r2SCAN+rVV10 predicts that C15H11NO3S (P-1) has a 2p-projected electron count per C site in the occupied bands of 2.7, an occupied C 2p band center relative to the valence band maximum of -4.99 eV, a 1s-projected electron count per H site in the occupied bands of 0.7, an occupied H 1s band center relative to the valence band maximum of -5.59 eV, a 2p-projected electron count per O site in the occupied bands of 4.4 and an occupied O 2p band center relative to the valence band maximum of -4.03 eV.
r2SCAN+rVV10 predicts that C2H4N4O3S (No. 14) has a 2p-projected electron count per N site in the occupied bands of 3.2, an occupied N 2p band center relative to the valence band maximum of -5.91 eV, a 3p-projected electron count per S site in the occupied bands of 3.8 and an occupied S 3p band center relative to the valence band maximum of -3.68 eV.
r2SCAN gives La3IrSi3 (No. 12) a 3p-projected electron count per Si site in the occupied bands of 2.8 and a band center ε_3p − EF of occupied Si states of -2.77 eV.
r2SCAN+U gives ZrMoO4 (No. 12) a 4d-projected electron count per Zr site in the occupied bands of 1.7, an occupied Zr 4d band center relative to the valence band maximum of -4.56 eV, a 4d-projected electron count per Mo site in the occupied bands of 3.7, an occupied Mo 4d band center relative to the valence band maximum of -3.57 eV, a 2p-projected electron count per O site in the occupied bands of 4.9 and an occupied O 2p band center relative to the valence band maximum of -3.68 eV.
r2SCAN+rVV10 predicts that La5AlSe4 (No. 87) has a 4p-projected electron count per Se site in the occupied bands of 4.5 and a band center ε_4p − EF of occupied Se states of -4.18 eV.
r2SCAN gives Ta2FeB2 (No. 65) a 5d-projected electron count per Ta site in the occupied bands of 4.0, a band center ε_5d − EF of occupied Ta states of -3.21 eV, a 3d-projected electron count per Fe site in the occupied bands of 6.7, a band center ε_3d − EF of occupied Fe states of -2.28 eV, a 2p-projected electron count per B site in the occupied bands of 2.6 and a band center ε_2p − EF of occupied B states of -4.87 eV.
r2SCAN gives Tb4GaSbS9 (Aea2) a 5p-projected electron count per Sb site in the occupied bands of 2.4, a 3p-projected electron count per S site in the occupied bands of 4.7 and an occupied S 3p band center relative to the valence band maximum of -2.01 eV.
r2SCAN gives Y3Rh2PtZn3 (No. 189) a 4d-projected electron count per Y site in the occupied bands of 2.2, a band center ε_4d − EF of occupied Y states of -2.55 eV, a 4d-projected electron count per Rh site in the occupied bands of 8.6, a band center ε_4d − EF of occupied Rh states of -2.40 eV, a 5d-projected electron count per Pt site in the occupied bands of 9.2 and a band center ε_5d − EF of occupied Pt states of -3.55 eV.
r2SCAN gives Y5Mg4Al (No. 123) a 4d-projected electron count per Y site in the occupied bands of 2.4, a band center ε_4d − EF of occupied Y states of -1.21 eV, a 3p-projected electron count per Al site in the occupied bands of 2.4 and a band center ε_3p − EF of occupied Al states of -1.87 eV.
r2SCAN gives LiRhSn4 (No. 140) a 4d-projected electron count per Rh site in the occupied bands of 8.4, a band center ε_4d − EF of occupied Rh states of -2.97 eV, a 5s-projected electron count per Sn site in the occupied bands of 1.5, a band center ε_5s − EF of occupied Sn states of -7.29 eV, a 5p-projected electron count per Sn site in the occupied bands of 2.6 and a band center ε_5p − EF of occupied Sn states of -3.47 eV.
r2SCAN gives Ni2RhAu (P4/mmm) a 3d-projected electron count per Ni site in the occupied bands of 8.8, a band center ε_3d − EF of occupied Ni states of -1.87 eV, a 4d-projected electron count per Rh site in the occupied bands of 8.3, a band center ε_4d − EF of occupied Rh states of -2.98 eV, a 5d-projected electron count per Au site in the occupied bands of 9.7 and a band center ε_5d − EF of occupied Au states of -4.88 eV.
r2SCAN+rVV10 gives CsTlHgTe2 (P2/c) a 5p-projected electron count per Cs site in the occupied bands of 6.0, an occupied Cs 5p band center relative to the valence band maximum of -8.89 eV, a 6s-projected electron count per Tl site in the occupied bands of 1.9, an occupied Tl 6s band center relative to the valence band maximum of -5.03 eV, a 6p-projected electron count per Tl site in the occupied bands of 1.4 and a 5d-projected electron count per Hg site in the occupied bands of 9.9.